Computed values

## plasma-free ALD of ZrSi₂ on the Si-terminated (021) face of ZrSi₂ (axes ordered c < a < b) with alternating ZrF₄ and SiH₃CH₃ pulses, ZrF₄ first, doses: 10 Pa for 2 s then 100 Pa for 10 s, with 5 s purges
a mean-field microkinetic model on r²SCAN+rVV10//rev-vdW-DF2 (worse than guessing on published processes) results
remark: this model missed its lab check; saturation is unsure, as dense layers rebuild the surface; no growth of ZrSi2, with solid SiC favoured; that may be false, as this functional puts deposition too far uphill; not yet steady
net Si deposition per ALD cycle at 300 °C: 0.0082 atoms/nm²
net Zr deposition per ALD cycle at 300 °C: 0.00 atoms/nm²

## thermal (non-plasma) ALD of TiSi₂ on the Si/Ti-terminated C54-TiSi₂(131) surface (lattice axes a < b < c), TiBr₄ first, then SiH₃Cl, doses: 10 Pa for 2 s then 100 Pa for 10 s, with 5 s purges
a mean-field microkinetic model on rev-vdW-DF2 (worse than guessing on published processes) results
remark: this model missed its lab check; saturation is unsure, as dense layers rebuild the surface; no growth of TiSi2; that may be false, as this functional puts deposition too far uphill
net Si deposition per ALD cycle at 100 °C: 0.00 atoms/nm²
net Ti deposition per ALD cycle at 100 °C: 0.00 atoms/nm²
net Si deposition per ALD cycle at 200 °C: 0.00 atoms/nm²
net Ti deposition per ALD cycle at 200 °C: 0.00 atoms/nm²
net Si deposition per ALD cycle at 300 °C: 0.00 atoms/nm²
net Ti deposition per ALD cycle at 300 °C: 0.00 atoms/nm²

## thermal ALD of Ti5Si3 on Si/Ti-terminated Ti5Si3(0001) from TiCpCl3, then SiH2I2, doses: 10 Pa for 2 s then 100 Pa for 10 s, with 5 s purges
a mean-field microkinetic model on rev-vdW-DF2 (worse than guessing on published processes) results
remark: this model missed its lab check; the model has no sink for the precursor's carbon, so any that stays limits growth; no growth of Ti5Si3; that may be false, as this functional puts deposition too far uphill
net Si deposition per ALD cycle at 100 °C: 0.00 atoms/nm²
net Ti deposition per ALD cycle at 100 °C: 0.00 atoms/nm²